{"formula": "tetragonal WTeMo2O12", "sg": "P4, no. 75", "xc": "GGA-PBE", "remark": "doubtful: it includes the strain energy of another functional's geometry", "mixing enthalpy with respect to P4cc WMoO6 and P4cc TeMoO6 [meV/atom]": 3.938}